Relaxed structures from a DFT study of an adlayer of atomic O on Al-terminated Ni2Al3(10-11)

They can include metastable forms and reference structures, such as a clean host or a free molecule. Learned potentials proposed many of the starting structures, and made any amorphous part.

A slab (Al60Ni30O13), relaxed in rev-vdW-DF2 with the first 50 atoms held:
103
Lattice="11.7163 0 0 -5.5533 10.3166 0 0 0 22.5" pbc="T T F"
Al 5.361 1.13 6
Al 1.908 3.193 6
Al -1.546 5.256 6
Al 6.716 7.32 6
Al 3.262 9.383 6
Al 2.685 0.572 6.107
Al 8.154 1.882 6.054
Al -0.769 2.635 6.107
Al 4.7 3.946 6.054
Al 7.493 4.698 6.107
Al 1.246 6.009 6.054
Al 4.039 6.762 6.107
Al -2.208 8.072 6.054
Al 0.585 8.825 6.107
Al 6.055 10.136 6.054
Ni 9.837 0.777 7.418
Ni 6.383 2.841 7.418
Ni 2.929 4.904 7.418
Ni -0.524 6.967 7.418
Ni -3.978 9.031 7.418
Ni 7.162 0.221 7.528
Ni 3.708 2.284 7.528
Ni 0.254 4.348 7.528
Ni -3.2 6.411 7.528
Ni 5.063 8.474 7.528
Al 2.598 0.427 8.839
Al -0.856 2.49 8.839
Al 7.407 4.553 8.839
Al 3.953 6.617 8.839
Al 0.499 8.68 8.839
Al 5.391 1.179 8.892
Al 8.184 1.932 8.946
Al 1.937 3.243 8.892
Al 4.73 3.995 8.946
Al -1.517 5.306 8.892
Al 1.276 6.059 8.946
Al 6.746 7.369 8.892
Al -2.178 8.122 8.946
Al 3.292 9.433 8.892
Al 6.085 10.185 8.946
Ni 7.074 0.074 10.257
Ni 3.62 2.138 10.257
Ni 0.166 4.201 10.257
Ni -3.287 6.264 10.257
Ni 4.975 8.328 10.257
Ni 0.945 1.582 10.366
Ni 9.207 3.645 10.366
Ni 5.753 5.708 10.366
Ni 2.299 7.771 10.366
Ni -1.155 9.835 10.366
Al 8.049 1.804 11.642
Al 4.003 6.659 11.6
Al -2.209 7.931 11.617
Al -0.913 2.426 11.73
Al 4.647 3.839 11.654
Al 1.14 5.908 11.682
Al 6.8 7.436 11.705
Al 2.639 0.527 11.776
Al 5.402 1.216 11.844
Al 1.951 3.279 11.803
Al 7.429 4.644 11.766
Al -1.488 5.328 11.792
Al 0.557 8.748 11.804
Al 3.332 9.487 11.797
Al 6.028 9.988 11.752
Ni 3.007 5.041 12.987
Ni 2.298 7.549 12.976
Ni -1.306 9.575 13.04
Ni 0.791 1.392 13.053
Ni 9.027 3.432 13.121
Ni 5.577 5.587 13.077
Ni 6.354 3.031 13.176
Ni -0.449 7.047 13.157
Ni -3.746 9.069 13.156
Ni 9.774 0.74 13.419
Al 4.231 7.165 14.295
Al 6.832 7.304 14.291
Al 7.717 1.634 14.352
Al 4.661 2.072 14.54
Al 2.401 9.274 14.54
Al -2.23 7.493 14.591
Al 1.925 3.719 14.691
Al -0.65 5.295 14.656
Al -1.019 2.333 14.766
O 0.73 2.467 14.797
Al 7.321 4.673 14.806
Al 6.069 9.93 14.79
O -1.708 3.945 15.04
O 6.877 0.266 15.143
O 8.144 6.311 15.055
O 5.465 8.238 15.068
Al 1.808 6.647 15.194
O 3.567 3.32 15.349
Al 4.633 4.803 15.382
Al -0.146 9.408 15.432
Al -2.826 9.962 15.4
O 4.269 0.629 15.499
O 0.957 5.086 15.481
O 3.521 6.201 15.728
O 1.267 8.245 15.795
O -1.727 8.57 15.962
O -4.414 10.213 16.005
O 6.168 4.52 16.119

A slab (Al60Ni30O13), relaxed in rev-vdW-DF2 with the first 50 atoms held:
103
Lattice="11.7163 0 0 -5.5533 10.3166 0 0 0 22.5" pbc="T T F"
Al 5.361 1.13 6
Al 1.908 3.193 6
Al -1.546 5.256 6
Al 6.716 7.32 6
Al 3.262 9.383 6
Al 2.685 0.572 6.107
Al 8.154 1.882 6.054
Al -0.769 2.635 6.107
Al 4.7 3.946 6.054
Al 7.493 4.698 6.107
Al 1.246 6.009 6.054
Al 4.039 6.762 6.107
Al -2.208 8.072 6.054
Al 0.585 8.825 6.107
Al 6.055 10.136 6.054
Ni 9.837 0.777 7.418
Ni 6.383 2.841 7.418
Ni 2.929 4.904 7.418
Ni -0.524 6.967 7.418
Ni -3.978 9.031 7.418
Ni 7.162 0.221 7.528
Ni 3.708 2.284 7.528
Ni 0.254 4.348 7.528
Ni -3.2 6.411 7.528
Ni 5.063 8.474 7.528
Al 2.598 0.427 8.839
Al -0.856 2.49 8.839
Al 7.407 4.553 8.839
Al 3.953 6.617 8.839
Al 0.499 8.68 8.839
Al 5.391 1.179 8.892
Al 8.184 1.932 8.946
Al 1.937 3.243 8.892
Al 4.73 3.995 8.946
Al -1.517 5.306 8.892
Al 1.276 6.059 8.946
Al 6.746 7.369 8.892
Al -2.178 8.122 8.946
Al 3.292 9.433 8.892
Al 6.085 10.185 8.946
Ni 7.074 0.074 10.257
Ni 3.62 2.138 10.257
Ni 0.166 4.201 10.257
Ni -3.287 6.264 10.257
Ni 4.975 8.328 10.257
Ni 0.945 1.582 10.366
Ni 9.207 3.645 10.366
Ni 5.753 5.708 10.366
Ni 2.299 7.771 10.366
Ni -1.155 9.835 10.366
Al 4.001 6.681 11.624
Al -2.199 7.93 11.613
Al 8.045 1.808 11.652
Al -0.916 2.429 11.717
Al 4.658 3.832 11.653
Al 1.151 5.912 11.691
Al 6.799 7.43 11.702
Al 3.361 9.504 11.719
Al 6.049 9.989 11.736
Al 2.646 0.539 11.783
Al 5.401 1.211 11.841
Al 1.955 3.285 11.797
Al 7.425 4.639 11.776
Al -1.487 5.326 11.794
Al 0.572 8.753 11.82
Ni 0.786 1.404 13.036
Ni 3.031 5.032 12.987
Ni 2.285 7.545 13.047
Ni -1.318 9.582 13.038
Ni 9.024 3.429 13.126
Ni 5.567 5.578 13.087
Ni -0.452 7.049 13.142
Ni -3.749 9.059 13.136
Ni 6.356 3.008 13.195
Ni 9.783 0.764 13.391
Al 4.217 7.125 14.349
Al 6.822 7.295 14.281
Al 2.69 9.415 14.309
Al 7.683 1.618 14.402
Al 4.694 2.028 14.565
Al -2.233 7.466 14.582
Al -1.001 2.353 14.741
Al 1.952 3.713 14.688
Al -0.602 5.309 14.657
O 0.747 2.47 14.783
Al 7.326 4.667 14.808
Al 6.072 9.926 14.754
O -1.684 3.964 15.014
O 8.132 6.306 15.048
O 6.992 0.091 15.121
O 5.465 8.235 15.066
O 3.584 3.276 15.356
Al 4.638 4.768 15.409
Al 1.811 6.704 15.377
Al -2.776 9.955 15.382
O 4.366 0.564 15.516
O 1.002 5.08 15.461
Al -0.071 9.287 15.534
O 3.54 6.17 15.787
O -1.766 8.541 15.942
O -4.383 10.217 15.938
O 6.183 4.495 16.127
O 1.01 8.029 16.131

A slab (Al60Ni30O13), relaxed in rev-vdW-DF2 with the first 50 atoms held:
103
Lattice="11.7163 0 0 -5.5533 10.3166 0 0 0 22.5" pbc="T T F"
Al 5.361 1.13 6
Al 1.908 3.193 6
Al -1.546 5.256 6
Al 6.716 7.32 6
Al 3.262 9.383 6
Al 2.685 0.572 6.107
Al 8.154 1.882 6.054
Al -0.769 2.635 6.107
Al 4.7 3.946 6.054
Al 7.493 4.698 6.107
Al 1.246 6.009 6.054
Al 4.039 6.762 6.107
Al -2.208 8.072 6.054
Al 0.585 8.825 6.107
Al 6.055 10.136 6.054
Ni 9.837 0.777 7.418
Ni 6.383 2.841 7.418
Ni 2.929 4.904 7.418
Ni -0.524 6.967 7.418
Ni -3.978 9.031 7.418
Ni 7.162 0.221 7.528
Ni 3.708 2.284 7.528
Ni 0.254 4.348 7.528
Ni -3.2 6.411 7.528
Ni 5.063 8.474 7.528
Al 2.598 0.427 8.839
Al -0.856 2.49 8.839
Al 7.407 4.553 8.839
Al 3.953 6.617 8.839
Al 0.499 8.68 8.839
Al 5.391 1.179 8.892
Al 8.184 1.932 8.946
Al 1.937 3.243 8.892
Al 4.73 3.995 8.946
Al -1.517 5.306 8.892
Al 1.276 6.059 8.946
Al 6.746 7.369 8.892
Al -2.178 8.122 8.946
Al 3.292 9.433 8.892
Al 6.085 10.185 8.946
Ni 7.074 0.074 10.257
Ni 3.62 2.138 10.257
Ni 0.166 4.201 10.257
Ni -3.287 6.264 10.257
Ni 4.975 8.328 10.257
Ni 0.945 1.582 10.366
Ni 9.207 3.645 10.366
Ni 5.753 5.708 10.366
Ni 2.299 7.771 10.366
Ni -1.155 9.835 10.366
Al 8.025 1.783 11.597
Al 4.645 3.841 11.642
Al 3.993 6.685 11.615
Al -2.166 7.902 11.625
Al -0.915 2.44 11.729
Al 1.158 5.913 11.687
Al 6.808 7.449 11.699
Al 3.361 9.499 11.733
Al 2.647 0.564 11.81
Al 5.393 1.211 11.844
Al 1.95 3.288 11.807
Al 7.432 4.669 11.79
Al 0.579 8.746 11.841
Al 6.05 10.009 11.753
Al -1.479 5.277 11.861
Ni 8.942 3.337 13.042
Ni 3.025 5.039 12.993
Ni 5.559 5.607 13.025
Ni -1.317 9.595 13.044
Ni 0.779 1.437 13.077
Ni 2.307 7.542 13.069
Ni -3.733 9.055 13.132
Ni 6.337 3.039 13.192
Ni -0.417 7.009 13.174
Ni 9.796 0.775 13.404
Al 7.663 1.602 14.341
Al 6.855 7.226 14.28
Al 2.74 9.41 14.347
Al 4.268 7.121 14.355
Al 4.632 1.972 14.483
Al -2.177 7.527 14.574
O 0.557 2.671 14.733
Al 1.941 3.746 14.72
Al -1.196 2.511 14.752
Al -0.619 5.315 14.8
Al 6.066 9.946 14.752
O 7.018 0.095 15.119
Al 7.903 4.561 15.057
O 8.214 6.359 15.071
O 5.535 8.224 15.072
O 3.616 3.284 15.3
Al 4.823 4.713 15.274
O -1.872 4.115 15.412
Al 1.888 6.697 15.415
Al -2.725 9.983 15.389
O 4.412 0.583 15.569
O 1.023 5.113 15.552
Al -0.025 9.305 15.57
O 3.636 6.096 15.747
O -4.345 10.307 15.872
O 6.401 4.425 15.979
O -1.724 8.565 15.969
O 1.083 8.047 16.141

A slab (Al60Ni30O15), relaxed in rev-vdW-DF2 with the first 50 atoms held:
105
Lattice="11.7163 0 0 -5.5533 10.3166 0 0 0 22.5" pbc="T T F"
Al 5.361 1.13 6
Al 1.908 3.193 6
Al -1.546 5.256 6
Al 6.716 7.32 6
Al 3.262 9.383 6
Al 2.685 0.572 6.107
Al 8.154 1.882 6.054
Al -0.769 2.635 6.107
Al 4.7 3.946 6.054
Al 7.493 4.698 6.107
Al 1.246 6.009 6.054
Al 4.039 6.762 6.107
Al -2.208 8.072 6.054
Al 0.585 8.825 6.107
Al 6.055 10.136 6.054
Ni 9.837 0.777 7.418
Ni 6.383 2.841 7.418
Ni 2.929 4.904 7.418
Ni -0.524 6.967 7.418
Ni -3.978 9.031 7.418
Ni 7.162 0.221 7.528
Ni 3.708 2.284 7.528
Ni 0.254 4.348 7.528
Ni -3.2 6.411 7.528
Ni 5.063 8.474 7.528
Al 2.598 0.427 8.839
Al -0.856 2.49 8.839
Al 7.407 4.553 8.839
Al 3.953 6.617 8.839
Al 0.499 8.68 8.839
Al 5.391 1.179 8.892
Al 8.184 1.932 8.946
Al 1.937 3.243 8.892
Al 4.73 3.995 8.946
Al -1.517 5.306 8.892
Al 1.276 6.059 8.946
Al 6.746 7.369 8.892
Al -2.178 8.122 8.946
Al 3.292 9.433 8.892
Al 6.085 10.185 8.946
Ni 7.074 0.074 10.257
Ni 3.62 2.138 10.257
Ni 0.166 4.201 10.257
Ni -3.287 6.264 10.257
Ni 4.975 8.328 10.257
Ni 0.945 1.582 10.366
Ni 9.207 3.645 10.366
Ni 5.753 5.708 10.366
Ni 2.299 7.771 10.366
Ni -1.155 9.835 10.366
Al 8.071 1.693 11.623
Al 1.165 5.92 11.62
Al 2.643 0.537 11.743
Al -0.812 2.546 11.723
Al 7.473 4.646 11.711
Al -2.158 7.901 11.699
Al 6.031 9.983 11.712
Al 5.389 1.248 11.789
Al 1.938 3.27 11.818
Al 4.562 3.879 11.796
Al 0.546 8.864 11.783
Al 3.349 9.432 11.826
Al 4.036 6.662 11.85
Al 6.793 7.372 11.857
Al -1.471 5.282 11.952
Ni 9.036 3.347 12.908
Ni 2.181 7.646 12.947
Ni 9.889 0.868 13.016
Ni 0.789 1.42 13.042
Ni 6.494 2.934 13.026
Ni -3.79 9.139 12.986
Ni 5.776 5.502 13.11
Ni -0.302 7.174 13.113
Ni 2.792 5.061 13.223
Ni -1.277 9.636 13.152
Al 1.07 3.616 14.388
Al 7.674 6.434 14.536
Al 5.295 1.599 14.653
Al 8.118 1.714 14.724
Al 3.712 9.278 14.68
O 3.848 0.621 14.841
Al 2.201 1.223 14.94
Al -2.061 4.196 14.974
Al 2.237 6.578 15.04
Al -1.801 7.752 15.042
Al 0.719 9.101 15.032
Al 6.724 9.249 14.979
Al -0.589 1.548 15.066
O -2.363 5.961 15.141
Al 5.085 6.534 15.149
O 6.701 0.576 15.202
Al 6.604 4.028 15.239
O -3.627 8.108 15.243
Al 3.617 4.079 15.295
O 5.18 8.357 15.289
O 9.521 0.676 15.426
O -0.51 3.369 15.436
O 2.347 8.38 15.524
O 2.302 2.913 15.628
O 5.101 3.133 15.729
O 8.195 3.29 15.765
O 0.726 0.482 15.874
O 6.569 5.741 15.869
O 3.642 5.815 15.995
O -0.487 8.307 16.012

A slab (Al60Ni30O15), relaxed in rev-vdW-DF2 with the first 50 atoms held:
105
Lattice="11.7163 0 0 -5.5533 10.3166 0 0 0 22.5" pbc="T T F"
Al 5.361 1.13 6
Al 1.908 3.193 6
Al -1.546 5.256 6
Al 6.716 7.32 6
Al 3.262 9.383 6
Al 2.685 0.572 6.107
Al 8.154 1.882 6.054
Al -0.769 2.635 6.107
Al 4.7 3.946 6.054
Al 7.493 4.698 6.107
Al 1.246 6.009 6.054
Al 4.039 6.762 6.107
Al -2.208 8.072 6.054
Al 0.585 8.825 6.107
Al 6.055 10.136 6.054
Ni 9.837 0.777 7.418
Ni 6.383 2.841 7.418
Ni 2.929 4.904 7.418
Ni -0.524 6.967 7.418
Ni -3.978 9.031 7.418
Ni 7.162 0.221 7.528
Ni 3.708 2.284 7.528
Ni 0.254 4.348 7.528
Ni -3.2 6.411 7.528
Ni 5.063 8.474 7.528
Al 2.598 0.427 8.839
Al -0.856 2.49 8.839
Al 7.407 4.553 8.839
Al 3.953 6.617 8.839
Al 0.499 8.68 8.839
Al 5.391 1.179 8.892
Al 8.184 1.932 8.946
Al 1.937 3.243 8.892
Al 4.73 3.995 8.946
Al -1.517 5.306 8.892
Al 1.276 6.059 8.946
Al 6.746 7.369 8.892
Al -2.178 8.122 8.946
Al 3.292 9.433 8.892
Al 6.085 10.185 8.946
Ni 7.074 0.074 10.257
Ni 3.62 2.138 10.257
Ni 0.166 4.201 10.257
Ni -3.287 6.264 10.257
Ni 4.975 8.328 10.257
Ni 0.945 1.582 10.366
Ni 9.207 3.645 10.366
Ni 5.753 5.708 10.366
Ni 2.299 7.771 10.366
Ni -1.155 9.835 10.366
Al 8.069 1.693 11.624
Al 1.161 5.92 11.619
Al 2.641 0.535 11.743
Al -0.812 2.544 11.72
Al 7.475 4.647 11.713
Al -2.159 7.902 11.699
Al 6.033 9.982 11.713
Al 5.388 1.248 11.789
Al 1.937 3.269 11.819
Al 4.561 3.88 11.793
Al 4.039 6.662 11.849
Al 0.545 8.865 11.784
Al 3.349 9.433 11.822
Al 6.795 7.373 11.857
Al -1.471 5.281 11.952
Ni 9.04 3.344 12.906
Ni 2.182 7.642 12.94
Ni 9.887 0.865 13.018
Ni 0.786 1.419 13.043
Ni 6.492 2.937 13.023
Ni -3.789 9.138 12.99
Ni 5.777 5.501 13.109
Ni -0.302 7.174 13.114
Ni 2.791 5.062 13.219
Ni -1.275 9.635 13.156
Al 1.065 3.62 14.386
Al 7.668 6.443 14.539
Al 5.289 1.603 14.651
Al 8.116 1.721 14.725
Al 3.713 9.292 14.677
O 3.843 0.626 14.846
Al 2.196 1.229 14.944
Al -2.066 4.203 14.97
Al 2.226 6.578 15.036
Al -1.804 7.758 15.041
Al 0.71 9.108 15.029
Al 6.718 9.258 14.978
Al -0.595 1.555 15.067
O -2.369 5.969 15.136
Al 5.077 6.541 15.146
O 6.696 0.583 15.204
Al 6.598 4.037 15.236
O -3.632 8.117 15.244
Al 3.613 4.083 15.294
O 5.174 8.363 15.287
O 9.516 0.686 15.435
O -0.515 3.376 15.433
O 2.343 8.385 15.5
O 2.297 2.919 15.627
O 5.096 3.138 15.727
O 8.188 3.3 15.761
O 0.72 0.489 15.877
O 6.561 5.751 15.871
O 3.634 5.82 15.99
O -0.485 8.3 16.014

A slab (Al60Ni30O15), relaxed in rev-vdW-DF2 with the first 50 atoms held:
105
Lattice="11.7163 0 0 -5.5533 10.3166 0 0 0 22.5" pbc="T T F"
Al 5.361 1.13 6
Al 1.908 3.193 6
Al -1.546 5.256 6
Al 6.716 7.32 6
Al 3.262 9.383 6
Al 2.685 0.572 6.107
Al 8.154 1.882 6.054
Al -0.769 2.635 6.107
Al 4.7 3.946 6.054
Al 7.493 4.698 6.107
Al 1.246 6.009 6.054
Al 4.039 6.762 6.107
Al -2.208 8.072 6.054
Al 0.585 8.825 6.107
Al 6.055 10.136 6.054
Ni 9.837 0.777 7.418
Ni 6.383 2.841 7.418
Ni 2.929 4.904 7.418
Ni -0.524 6.967 7.418
Ni -3.978 9.031 7.418
Ni 7.162 0.221 7.528
Ni 3.708 2.284 7.528
Ni 0.254 4.348 7.528
Ni -3.2 6.411 7.528
Ni 5.063 8.474 7.528
Al 2.598 0.427 8.839
Al -0.856 2.49 8.839
Al 7.407 4.553 8.839
Al 3.953 6.617 8.839
Al 0.499 8.68 8.839
Al 5.391 1.179 8.892
Al 8.184 1.932 8.946
Al 1.937 3.243 8.892
Al 4.73 3.995 8.946
Al -1.517 5.306 8.892
Al 1.276 6.059 8.946
Al 6.746 7.369 8.892
Al -2.178 8.122 8.946
Al 3.292 9.433 8.892
Al 6.085 10.185 8.946
Ni 7.074 0.074 10.257
Ni 3.62 2.138 10.257
Ni 0.166 4.201 10.257
Ni -3.287 6.264 10.257
Ni 4.975 8.328 10.257
Ni 0.945 1.582 10.366
Ni 9.207 3.645 10.366
Ni 5.753 5.708 10.366
Ni 2.299 7.771 10.366
Ni -1.155 9.835 10.366
Al 8.08 1.745 11.633
Al 2.625 0.552 11.724
Al 4.696 3.781 11.672
Al 7.499 4.631 11.726
Al 1.268 5.903 11.703
Al -2.225 7.908 11.687
Al 0.534 8.797 11.737
Al 3.3 9.481 11.736
Al 5.977 9.98 11.69
Al 5.396 1.185 11.819
Al -0.818 2.605 11.765
Al 4.073 6.79 11.843
Al 1.964 3.263 11.886
Al -1.467 5.292 11.9
Al 6.8 7.353 11.885
Ni 9.868 0.885 12.98
Ni 0.743 1.387 13.027
Ni 9.029 3.401 13.046
Ni 3.176 5.002 13.034
Ni 5.757 5.45 13.035
Ni -0.377 7.142 13.032
Ni -3.857 9.186 12.977
Ni 6.516 2.879 13.055
Ni -1.352 9.608 13.109
Ni 2.19 7.736 13.184
Al 3.691 9.102 14.384
Al 0.842 3.295 14.536
Al 5.212 1.367 14.629
Al 1.76 6.084 14.713
Al 7.589 6.191 14.651
Al 0.642 8.915 14.671
Al 8.027 1.532 14.846
Al -1.458 4.436 14.84
O 3.763 0.402 14.899
Al 2.105 0.977 14.912
O 0.348 5.015 14.903
Al 4.778 6.337 14.998
Al -1.897 7.663 15.024
Al 6.628 8.981 14.965
O 6.624 0.333 15.111
Al 10.982 1.235 15.13
Al 3.518 3.839 15.134
O -2.412 5.879 15.238
O 5.035 8.151 15.21
O 9.386 0.367 15.346
O -3.725 7.904 15.299
Al 6.497 3.802 15.419
O 2.212 2.712 15.571
O -0.707 2.931 15.589
O 4.952 2.909 15.648
O 3.272 5.566 15.779
O 6.299 5.553 15.832
O -0.417 8.1 15.819
O 0.626 0.219 15.852
O 7.838 2.868 15.969

A slab (Al60Ni30O16), relaxed in rev-vdW-DF2 with the first 50 atoms held:
106
Lattice="11.7163 0 0 -5.5533 10.3166 0 0 0 22.5" pbc="T T F"
Al 5.361 1.13 6
Al 1.908 3.193 6
Al -1.546 5.256 6
Al 6.716 7.32 6
Al 3.262 9.383 6
Al 2.685 0.572 6.107
Al 8.154 1.882 6.054
Al -0.769 2.635 6.107
Al 4.7 3.946 6.054
Al 7.493 4.698 6.107
Al 1.246 6.009 6.054
Al 4.039 6.762 6.107
Al -2.208 8.072 6.054
Al 0.585 8.825 6.107
Al 6.055 10.136 6.054
Ni 9.837 0.777 7.418
Ni 6.383 2.841 7.418
Ni 2.929 4.904 7.418
Ni -0.524 6.967 7.418
Ni -3.978 9.031 7.418
Ni 7.162 0.221 7.528
Ni 3.708 2.284 7.528
Ni 0.254 4.348 7.528
Ni -3.2 6.411 7.528
Ni 5.063 8.474 7.528
Al 2.598 0.427 8.839
Al -0.856 2.49 8.839
Al 7.407 4.553 8.839
Al 3.953 6.617 8.839
Al 0.499 8.68 8.839
Al 5.391 1.179 8.892
Al 8.184 1.932 8.946
Al 1.937 3.243 8.892
Al 4.73 3.995 8.946
Al -1.517 5.306 8.892
Al 1.276 6.059 8.946
Al 6.746 7.369 8.892
Al -2.178 8.122 8.946
Al 3.292 9.433 8.892
Al 6.085 10.185 8.946
Ni 7.074 0.074 10.257
Ni 3.62 2.138 10.257
Ni 0.166 4.201 10.257
Ni -3.287 6.264 10.257
Ni 4.975 8.328 10.257
Ni 0.945 1.582 10.366
Ni 9.207 3.645 10.366
Ni 5.753 5.708 10.366
Ni 2.299 7.771 10.366
Ni -1.155 9.835 10.366
Al 8.054 1.717 11.605
Al -0.842 2.556 11.695
Al 4.612 3.823 11.722
Al 7.487 4.619 11.711
Al 1.196 5.891 11.674
Al -2.172 7.899 11.716
Al 5.998 9.985 11.716
Al 2.607 0.555 11.753
Al 5.384 1.212 11.791
Al 4.111 6.757 11.816
Al 0.54 8.82 11.804
Al 3.311 9.445 11.822
Al 6.821 7.363 11.852
Al 1.921 3.274 11.957
Al -1.478 5.278 11.976
Ni 2.232 7.604 12.948
Ni 9.848 0.891 12.989
Ni 6.484 2.899 13.039
Ni 9.034 3.333 12.953
Ni 5.771 5.463 13.04
Ni -3.831 9.161 12.988
Ni 0.685 1.45 13.052
Ni 3.078 5.102 13.083
Ni -1.319 9.642 13.139
Ni -0.33 7.154 13.153
Al 5.164 1.538 14.611
Al 7.514 6.319 14.576
Al 7.963 1.625 14.736
Al 0.67 3.663 14.722
Al 3.487 9.103 14.683
O 3.694 0.606 14.817
Al 2.04 1.188 14.92
Al 6.583 9.126 14.933
Al 4.845 6.438 14.989
Al 10.927 1.366 15.11
Al 9.458 4.066 15.132
O 0.631 5.357 15.146
Al 1.93 6.501 15.053
Al -1.93 7.588 15.06
Al 0.525 9.063 15.122
O 6.536 0.519 15.229
Al 3.47 3.977 15.239
O -2.558 5.833 15.238
O -3.758 8.004 15.192
O 5.021 8.252 15.226
Al 6.427 3.939 15.264
O 9.315 0.5 15.383
O 2.106 2.9 15.604
O 2.109 8.278 15.604
O 4.926 3.043 15.707
O -0.827 3.087 15.665
O 0.583 0.356 15.842
O 7.978 3.171 15.831
O 6.317 5.66 15.828
O 3.417 5.698 15.854
O -0.733 8.315 16.053

A slab (Al60Ni30O16), relaxed in rev-vdW-DF2 with the first 50 atoms held:
106
Lattice="11.7163 0 0 -5.5533 10.3166 0 0 0 22.5" pbc="T T F"
Al 5.361 1.13 6
Al 1.908 3.193 6
Al -1.546 5.256 6
Al 6.716 7.32 6
Al 3.262 9.383 6
Al 2.685 0.572 6.107
Al 8.154 1.882 6.054
Al -0.769 2.635 6.107
Al 4.7 3.946 6.054
Al 7.493 4.698 6.107
Al 1.246 6.009 6.054
Al 4.039 6.762 6.107
Al -2.208 8.072 6.054
Al 0.585 8.825 6.107
Al 6.055 10.136 6.054
Ni 9.837 0.777 7.418
Ni 6.383 2.841 7.418
Ni 2.929 4.904 7.418
Ni -0.524 6.967 7.418
Ni -3.978 9.031 7.418
Ni 7.162 0.221 7.528
Ni 3.708 2.284 7.528
Ni 0.254 4.348 7.528
Ni -3.2 6.411 7.528
Ni 5.063 8.474 7.528
Al 2.598 0.427 8.839
Al -0.856 2.49 8.839
Al 7.407 4.553 8.839
Al 3.953 6.617 8.839
Al 0.499 8.68 8.839
Al 5.391 1.179 8.892
Al 8.184 1.932 8.946
Al 1.937 3.243 8.892
Al 4.73 3.995 8.946
Al -1.517 5.306 8.892
Al 1.276 6.059 8.946
Al 6.746 7.369 8.892
Al -2.178 8.122 8.946
Al 3.292 9.433 8.892
Al 6.085 10.185 8.946
Ni 7.074 0.074 10.257
Ni 3.62 2.138 10.257
Ni 0.166 4.201 10.257
Ni -3.287 6.264 10.257
Ni 4.975 8.328 10.257
Ni 0.945 1.582 10.366
Ni 9.207 3.645 10.366
Ni 5.753 5.708 10.366
Ni 2.299 7.771 10.366
Ni -1.155 9.835 10.366
Al 8.055 1.717 11.605
Al -0.842 2.558 11.697
Al 4.613 3.822 11.722
Al 7.487 4.619 11.71
Al 1.196 5.89 11.675
Al -2.172 7.899 11.716
Al 5.997 9.985 11.716
Al 2.607 0.555 11.753
Al 5.384 1.212 11.791
Al 4.111 6.757 11.816
Al 0.54 8.822 11.806
Al 3.312 9.444 11.822
Al 6.822 7.363 11.853
Al 1.922 3.273 11.957
Al -1.477 5.278 11.978
Ni 2.233 7.603 12.948
Ni 9.848 0.891 12.989
Ni 6.485 2.898 13.039
Ni 9.033 3.333 12.954
Ni 5.771 5.463 13.041
Ni -3.831 9.161 12.988
Ni 0.685 1.448 13.051
Ni 3.08 5.101 13.083
Ni -1.321 9.642 13.142
Ni -0.329 7.155 13.153
Al 5.164 1.537 14.611
Al 7.514 6.317 14.578
Al 7.965 1.623 14.737
Al 0.671 3.661 14.721
Al 3.489 9.102 14.683
O 3.695 0.604 14.815
Al 2.042 1.187 14.92
Al 6.585 9.124 14.934
Al 4.845 6.437 14.991
Al 10.929 1.365 15.11
Al 9.46 4.064 15.133
O 0.63 5.354 15.147
Al 1.929 6.497 15.053
Al -1.929 7.586 15.062
Al 0.524 9.062 15.12
O 6.538 0.518 15.229
Al 3.473 3.975 15.236
O -2.556 5.831 15.238
O -3.757 8.002 15.195
O 5.022 8.251 15.227
Al 6.429 3.938 15.265
O 9.317 0.498 15.385
O 2.108 2.898 15.602
O 2.11 8.275 15.6
O 4.927 3.041 15.708
O -0.825 3.086 15.666
O 0.585 0.355 15.842
O 7.98 3.17 15.832
O 6.317 5.658 15.83
O 3.417 5.696 15.854
O -0.731 8.312 16.054
